Computed values

Mo(110), with half a layer of O in threefold hollows (2×1), one impact of a neutral 50 eV Ar atom, incident at 75° from the normal, on a line that passes 1.77 Å from O 1.1 Å above the top and 0.94 Å from O 1.1 Å above the top, slab at 0 K; r2SCAN molecular dynamics (remark: not checked against measurements; one trajectory, not a mean); broken-bond count in the slab among the atoms that remain, after relaxation: 2; number of bonds formed in the slab between the remaining atoms after relaxation: 2
rearranged form of bare β-Si3N4(0001), one impact of a neutral 35 eV Ar atom, incident along the normal, aimed at a point 0.1 Å from the highest Si atom, on a line that passes 0.10 Å from Si 0.6 Å below the top and 1.66 Å from N at the top, slab at 0 K; r2SCAN molecular dynamics (remark: not checked against measurements; one trajectory, not a mean); broken-bond count in the slab among the atoms that remain, after relaxation: 2; number of bonds formed in the slab between the remaining atoms after relaxation: 0.00